[ωB97M-V//PBE0-D3(BJ)] gas-phase reaction ZnHBr → ZnH + Br: bond dissociation enthalpy at 298 K = 391.9 kJ/mol, Gibbs energy of reaction at 298 K and 1 bar = 355 kJ/mol, Gibbs energy of reaction at 500 K and 1 bar = 330 kJ/mol, Gibbs energy of reaction at 700 K and 1 bar = 306 kJ/mol
[transition-state theory on optB88-vdW//r2SCAN+rVV10] a-HfO2 (6.7 OH/nm²), reaction MeSH → SMe* + H* (by S-H scission; MeSH = methanethiol), 1.19 nm² cell, gas at 10 Pa (remark: r2SCAN+rVV10 missed its lab check on sticking probabilities; one patch of a glass that a learned potential made; other bonds change too; the product can fall back, so it assumes a further step that takes 1 s; with estimated vibrations): log10 of the net rate per site in s⁻¹, ignoring competing reactions (150 °C) = -5.5, log10 of the net rate per site in s⁻¹, ignoring competing reactions (250 °C) = -6.8, log10 of the net rate per site in s⁻¹, ignoring competing reactions (350 °C) = -7.6, log10 of the net rate per site in s⁻¹, ignoring competing reactions (450 °C) = -8.2